formula	case	theory	remark	result
α-quartz silica	arsenic–hydrogen defect pair (As_Si–H_i), charge 0, C1 symmetry, local vibrational mode: the 2nd highest of 4, in a phonon gap	HSE06 at r²SCAN's lattice	its lab check passed, but had no case like this	harmonic frequency 1030 cm⁻¹
bare Si(100), with buckled dimers (p(2×2))	band of the umbrella of CH3 bonded to C (mixed with the wag of CH2 bonded to C and N; 5 modes per cell) at the reacting site after the step Hf(NEtMe)4 → Hf(NEtMe)3* + NEtMe*, 1.2 nm² cell	GGA-PBEsol	the product may have lower forms	intensity-weighted mean harmonic frequency 1318 cm⁻¹
monoclinic hafnium oxide	titanium–hydrogen defect pair (Ti_Hf–H_i), charge +1, C1 symmetry, local vibrational mode: the 2nd highest of 2, a bend or wag of H across its bond to O	HSE06 at r²SCAN's lattice	-	harmonic frequency 972 cm⁻¹
bare α-Al2O3(0001)	band of the rock of CH3 bonded to N (mixed with the antisymmetric deformation of CH3 bonded to N; the highest in wavenumber of 3 such; one mode per cell) at the reacting site after the step SiMe3(NMe2) → SiMe3* + NMe2*, 1.4 nm² cell	GGA-PBEsol	such values missed their lab check in r2SCAN+rVV10; the product may have lower forms	harmonic vibrational frequency 1237 cm⁻¹
bixbyite indium oxide	nitrogen–vacancy defect pair (N_O–v_In), charge +4, C1 symmetry, local vibrational mode: the 3rd highest of 6 found about its light atoms, mainly a stretch of O-N	HSE06 at r²SCAN's lattice	its lab check passed, but had no case like this; further local modes may be missing	harmonic frequency 1109 cm⁻¹
clean β-Si3N4(0001) slab	band of the antisymmetric C-H stretch of CH3 bonded to N (mixed with the symmetric C-H stretch of CH3 bonded to C; the lower in wavenumber of 2 such; 2 modes per cell) at the reacting site after the step Hf(NEtMe)4 → Hf(NEtMe)3* + NEtMe*, in-plane cell area of 1.5 nm²	GGA-PBEsol	such values missed their lab check in r2SCAN+rVV10; the product may have lower forms	intensity-weighted mean harmonic frequency 2934 cm⁻¹
gaseous NbI2	name: niobium diiodide	ωB97X-D3(BJ)	-	ω_1 (harmonic, 3 modes in ascending order) 15 cm⁻¹; ω_2 (harmonic, 3 modes in ascending order) 170 cm⁻¹; ω_3 (harmonic, 3 modes in ascending order) 294 cm⁻¹